{"compound": "CuInRhSr", "space_group": "R3m, #160", "method": "DFT (r2SCAN)", "imaginary part of the dielectric constant due to interband transitions at 3 eV": 6.5, "imaginary part of the dielectric constant due to interband transitions at 5 eV": 3.9}
{"compound": "Pd2SnY5", "space_group": "I4/mcm, #140", "method": "DFT (r2SCAN)", "interstitial electron count per f.u.": 0.24}
{"compound": "O12Pa3PbRb4", "space_group": "Im-3m, #229", "method": "DFT (r2SCAN)", "density of states at the Fermi energy [per eV per atom]": 0.51}
{"compound": "Ni6Zn2Al", "space_group": "P-62m", "method": "DFT (r2SCAN)", "real permittivity ε′ at 633 nm": -7.8, "ε_2 at 633 nm": 16}
{"compound": "CuFe2Zr6", "space_group": "Immm, #71", "method": "DFT (r2SCAN)", "Zr 4d electron count per atom (filled states)": 3.1, "zirconium 4d band centre (filled states only, Fermi level at zero) [eV]": -1.84, "Fe 3d electron count per atom (filled states)": 6.9, "iron 3d band centre (filled states only, Fermi level at zero) [eV]": -1.97, "Cu 3d electron count per atom (filled states)": 9.6, "copper 3d band centre (filled states only, Fermi level at zero) [eV]": -3.27}
{"compound": "FrI2Rb", "space_group": "R-3m, #166", "method": "r²SCAN shifted to the HSE06 gap + spin-orbit coupling", "static index of refraction (electronic only)": 1.72, "ion-clamped dielectric constant": 2.95, "real refractive index (589 nm)": 1.76, "Δn(λ → ∞)": 0.005, "Δn at 589 nm": 0.006, "Abbe's number": 26}
{"compound": "Mn(C3H6O)2(SCN)2", "space_group": "P-1", "method": "r²SCAN+rVV10", "mean net atomic charge of N from Bader analysis [e]": -1.46, "mean net atomic charge of H from Bader analysis [e]": 0.07, "mean net atomic charge of Mn from Bader analysis [e]": 1.53, "mean net atomic charge of C from Bader analysis [e]": 0.34, "mean net atomic charge of O from Bader analysis [e]": -1.25, "mean net atomic charge of S from Bader analysis [e]": 0.16}
{"compound": "N6Na3NbNp2", "space_group": "P-1, #2", "method": "DFT (r2SCAN)", "mean net atomic charge of Na from Bader analysis [e]": 0.85, "mean net atomic charge of Np from Bader analysis [e]": 2.21, "mean net atomic charge of Nb from Bader analysis [e]": 2.35, "mean net atomic charge of N from Bader analysis [e]": -1.55}
{"compound": "C2GaHf4Zn", "space_group": "P-6m2, #187", "method": "DFT (r2SCAN)", "density of states at the Fermi energy [per eV per atom]": 0.37}
{"compound": "Ba3La2UN6", "space_group": "C2/m", "method": "DFT (r2SCAN)", "electron density-of-states effective mass [m₀]": 1.4, "effective density of states for electrons at T = 300 K [cm^-3]": 4.3e+19, "energy offset of the second conduction band from the first [eV]": 0.55, "effective mass of holes [m₀]": 0.88, "m*_DOS,h [m₀]": 2.4, "effective DOS N_v (T = 300 K) [cm^-3]": 9.6e+19}
{"compound": "Cu2CdSnS4", "space_group": "Pmn21", "method": "DFT (r2SCAN)", "electron density-of-states effective mass [m₀]": 0.096, "effective density of states for electrons at T = 300 K [cm^-3]": 7.4e+17, "energy offset of the second conduction band from the first [eV]": 0.69, "effective mass of holes [m₀]": 1.3, "m*_DOS,h [m₀]": 1.8, "effective DOS N_v (T = 300 K) [cm^-3]": 6e+19}
{"compound": "CoNbPd", "space_group": "Cmcm, #63", "method": "DFT (r2SCAN)", "bulk elastic modulus [GPa]": 193}